Computed values

InAl₂N₃ (space group #156), +2% uniaxial strain along [0001], other dimensions held by r2SCAN meta-GGA -> strain energy 5.787 meV/atom, uniaxial tensile stress (negative in compression) 7.864 GPa
monoclinic CaGe₂O₅, -1% uniaxial strain along [010] by DFT-LDA -> strain energy 0.939 meV/atom, uniaxial tensile stress (negative in compression) -2.721 GPa
CaMnF₆ (space group #148), -4.5% uniaxial strain along [0001], other dimensions held by SevenNet-l3i5 (machine-learned potential) -> strain energy 2.766 meV/atom, uniaxial tensile stress (negative in compression) -1.179 GPa
scheelite-type BaMoO4 (space group I41/a), +0.75% biaxial strain in the (001) plane by PET-OMat-S (machine-learned potential) -> strain energy 0.552 meV/atom, direction-averaged in-plane stress σ_ip (positive for tension) 0.671 GPa
BaSrPb₄Te₆ (space group #12), -3.6% uniaxial strain along [010] by DFT (PBEsol) -> strain energy 5.747 meV/atom, uniaxial tensile stress (negative in compression) -1.413 GPa
hcp Fe, -0.75% biaxial strain in the (11-20) plane by PET-OMat-S (machine-learned potential) -> strain energy 1.513 meV/atom, direction-averaged in-plane stress σ_ip (positive for tension) -3.432 GPa
rock-salt MgO, +4.5% shear strain between [001] and [110] by rigid-ion Morse (force field) -> strain energy 6.333 meV/atom, shearing stress 4.735 GPa
Sr₂NbO₄ (space group #139), +2% uniaxial strain along [110] by MACE-MPA-0 (machine-learned potential) -> strain energy 1.913 meV/atom, uniaxial tensile stress (negative in compression) 2.012 GPa
Cu₂ZnGeTe₄ (space group #82), +1% biaxial strain in the (110) plane, other dimensions held by DFT (PBEsol) -> strain energy 2.104 meV/atom, direction-averaged in-plane stress σ_ip (positive for tension) 1.245 GPa
CsAuSe₃ (space group #15), +1.2% shear strain between [001] and [010] by DFT (PBEsol) -> strain energy 0.061 meV/atom, shearing stress 0.054 GPa
Ta₂Co (space group #140), +2% biaxial strain in the (110) plane, other dimensions held by r²SCAN+SOC -> strain energy 18.98 meV/atom, direction-averaged in-plane stress σ_ip (positive for tension) 9.364 GPa
CdZn₃SeTe₃ (space group #38), +0.5% biaxial strain in the (010) plane by r2SCAN meta-GGA -> strain energy 0.413 meV/atom, direction-averaged in-plane stress σ_ip (positive for tension) 0.461 GPa